First-principles data

Within r²SCAN+rVV10, diamond(100)-(2×1) with each dimer atom capped by one H, plus 2.0 nm⁻² adsorbed HCl (1.01 nm² cell) (remark: a rebuilt layer, which a real surface needn't reach) is found to have a mean Bader charge (added H bonded to 1 Cl) of 0.33 e and a mean H-Cl bond length (added H bonded to 1 Cl) of 1.298 Å.